Calculations on Bi2ClDyO4 in P4/mmm, no. 123 with GGA-PBEsol yield a magnetic moment of 0.6 μB per atom. Calculations on MnP-type FeAs in Pnma with r²SCAN yield a magnetic moment of 0.0 μB per atom. Calculations on Pd2CrNiO4 in P2/m with optB88-vdW yield a magnetic moment of 0.5 μB per atom. With GGA-PBEsol, we obtain for CoGeNa2O4 in Pmn2_1, no. 31 ((100) biaxial strain, ε∥ = +2%, ε⊥ = 0) a magnetic moment of 0.4 μB per atom. Calculations on Cr2MoN3 in P-3m1 with GGA-PBE yield a magnetic moment of 0.9 μB per atom. Calculations on yavapaiite-type BaMoO8P2 (biaxially strained by +0.8% in the (001) plane) with r2SCAN+rVV10 yield a magnetic moment of 0.2 μB per atom. Calculations on AlLa2O6V in P4/mmm, no. 123 with r²SCAN yield a magnetic moment of 0.2 μB per atom. With GGA-PBE, we obtain for a 2D sheet of nickel oxide (strained +0.75% along both in-plane axes) a magnetic moment of 0.5 μB per atom. With GGA-PBEsol, we obtain for MnN2O6 in Pa-3 (-1% uniaxial strain along [111]) a magnetic moment of 0.6 μB per atom. With r²SCAN, we obtain for NbO8Ti2V in Cm, no. 8 a magnetic moment of 0.2 μB per atom. With GGA-PBE, we obtain for Co4NbTi in F-43m, no. 216 (biaxially strained by -1.5% in the (001) plane) a magnetic moment of 0.2 μB per atom. With LDA (VWN), we obtain for Fe6Ge6Zr in P6/mmm, no. 191 a magnetic moment of 0.7 μB per atom. With GGA-PBE, we obtain for NbO8V2W in Pmmm, no. 47 a magnetic moment of 0.3 μB per atom. Calculations on MnVAs2 in P-3m1 with GGA-PBEsol yield a magnetic moment of 0.7 μB per atom. Calculations on Re2SeTe3 in P3m1, no. 156 with r²SCAN (remark: doubtful) yield a magnetic moment of 0.3 μB per atom. Calculations on O4Sn2V in P4_2/mbc, no. 135 with r²SCAN yield a magnetic moment of 0.1 μB per atom.